DFT results

crystal, space group, system, theory, result
RuZn4(101), I4/m, -, r2SCAN, workfunction 4.40 eV
CaY2O4, Fd-3m, -, r2SCAN, bulk modulus 120 GPa
KCu4Se3, P4/mmm, (001) surface, r2SCAN, workfunction 1.91 eV
Ce3PuO8, Cmmm, -, r2SCAN, maximum local moment m_max 3.58 μ_B; μ0M 0.29 T; energy advantage of parallel spin alignment over the best alternative arrangement 1 meV per magnetic atom